Simulation summary

clean Ir(111) surface, surface Ir atom (bonded to 9 Ir, and to Al of the adsorbate; level with the adsorbate-free surface's top heavy atom; one of 2 alike) beside the adsorbed product of the step AlCl3 → AlCl2* + Cl*, surface concentration Γ = 0.98 nm⁻² by r²SCAN+rVV10 (remark: the product may have lower forms) => shortest bond length Ir-Ir 2.64 Å, longest bond length Ir-Ir 2.81 Å, bond length Ir-Al (to the adsorbate) 2.47 Å